Calculated properties

- scandium iridium bromide (Sc$_{12}$Ir$_{3}$Br$_{16}$) [P-1]: r²SCAN+rVV10 Pugh's ductility index (B/G) 1.58, speed of sound (longitudinal) 2.63 km/s, shear wave velocity 1.54 km/s, average sound velocity 1.71 km/s, Debye temperature θ$_{D}$ 168 K, κ$_{ph}$,min 0.35 W m-1 K-1
- Ba$_{8}$Pd$_{3}$Ag intermetallic [R-3m]: r²SCAN+rVV10 (remark: metallic, and in good metals electrons carry most of the heat) Pugh's ductility index (B/G) 2.18, speed of sound (longitudinal) 2.15 km/s, shear wave velocity 1.15 km/s, average sound velocity 1.28 km/s, Debye temperature θ$_{D}$ 107 K, κ$_{ph}$,min 0.19 W m-1 K-1
- Cr$_{2}$Zn$_{2}$Al$_{7}$ intermetallic [C2/m]: r2SCAN meta-GGA (remark: metallic, and in good metals electrons carry most of the heat) Pugh's ductility index (B/G) 1.45, speed of sound (longitudinal) 6.55 km/s, shear wave velocity 3.93 km/s, average sound velocity 4.34 km/s, Debye temperature θ$_{D}$ 525 K, κ$_{ph}$,min 1.3 W m-1 K-1
- platinum thallium arsenide (Pt$_{5}$TlAs) [P4/mmm]: r2SCAN meta-GGA (remark: metallic, and in good metals electrons carry most of the heat) Pugh's ductility index (B/G) 3.77, speed of sound (longitudinal) 3.91 km/s, shear wave velocity 1.73 km/s, average sound velocity 1.95 km/s, Debye temperature θ$_{D}$ 227 K, κ$_{ph}$,min 0.63 W m-1 K-1